Compound, Symmetry, Case, Theory, Remark, Magnetic moment [μB/atom]
CoNi5Cu4, P4/mmm, -, DFT (PBEsol), -, 0.30
RhNi3Cu4, "I4/mmm, tetragonal", external pressure of 5 GPa, DFT (PBEsol), -, 0.16
Ca2CuAgCoO2S2, "I-4m2, tetragonal", -, HSE06 hybrid DFT, "doubtful: the run may have ended in a false, metastable or unconverged electronic or spin state", 0.11
ZrTaFe3Co, "R3m, rhombohedral", -, r2SCAN meta-GGA, doubtful, 0.00
ReNiSn, "P-43m, cubic", external pressure of 5 GPa, MS0, -, 0.12
MnAu3Cd, "P2_1/m, monoclinic", -, r2SCAN meta-GGA, -, 0.87
RbCrSe2O8, "P-3, trigonal", -, r2SCAN meta-GGA, -, 0.25
Fe9Co2Ni, P4/mmm, -, DFT-LDA, -, 2.09
LiNbO3-type TiMnO3, -, -2.4% biaxial (0001) strain at constant perpendicular cell length, DFT-LDA, -, 0.00
Ta2MnS2Se4, "P3m1, trigonal", -, r²SCAN+rVV10, "doubtful: the cells may be in different spin or electronic states, so their differences needn't come from the stated change", 0.50
IrCuO4, "Cmmm, orthorhombic", -, r2SCAN meta-GGA, -, 0.23
TiFe2In, "P4/mmm, tetragonal", "spiral magnetic structure, 90° turn angle", DFT (PBEsol), -, 0.00
Fe2In, "P-3m1, trigonal", -, r2SCAN meta-GGA, -, 1.72
Co2Pt4Ni3, "C2/m, monoclinic", -, BEEF-vdW, -, 0.78
CrNiSn, "F-43m, cubic", -, DFT-LDA, not the ground state, 0.67
Li2BaCrO4, "I-42m, tetragonal", ↑↑↓↓ spin order, HSE06 hybrid DFT, -, 0.00
CePt2Zn3, "P6/mmm, hexagonal", -, r2SCAN meta-GGA, -, 0.17
TiAl3-type VPd3, -, -, r2SCAN meta-GGA, -, 0.31
Ce2PdPt5Al4, Cmmm, on the lattice of Ca2PdPt5Al4, rev-vdW-DF2+SOC, -, 0.12
TiV2CrN4, Cmmm, -, MS-B86bl, -, 0.58
Sc2MnCdC, "P4/mmm, tetragonal", -, GAM, -, 0.00
SrEuAg4Sn4, "P4mm, tetragonal", -, DFT (PBEsol), -, 0.69
Mo2Co5Rh, "Amm2, orthorhombic", +3% biaxial (010) strain at constant perpendicular cell length, DFT (PBEsol), -, 0.25
NpAu2Sn2, "I4/mmm, tetragonal", -, r2SCAN meta-GGA, not the ground state, 0.83
VNi5As, "P4/mmm, tetragonal", -, PBEsol+SOC, -, 0.13
MnMo3Ga4, "P4/mmm, tetragonal", -, DFT (PBEsol), not the ground state, 0.41
UFe2Si2, I4/mmm, +1.5% biaxial strain in the (001) plane, PBEsol+SOC, -, 0.03
ZrMn4In, "F-43m, cubic", ↑↑↓↓ spin order, TASK, -, 0.00
AgNi2IO6, "R3, rhombohedral", -, vdW-DF2, not the ground state, 0.40
Fe3Au8, "C2/m, monoclinic", -, DFT (PBEsol), -, 0.86
Ba2MnSe4, "Fmmm, orthorhombic", "-3% uniaxial deformation along [100], cell otherwise fixed", DFT (PBEsol), not the ground state, 0.00
CeBiTe, "P4/nmm, tetragonal", lattice fixed to that of LaBiTe, r2SCAN meta-GGA, -, 0.32